First-principles data

formula  space group  method  lowest zone-centre optic mode frequency (negative when imaginary) [cm-1]
Cr₄Zn₂CN  #164  DFT (PBEsol)  89.06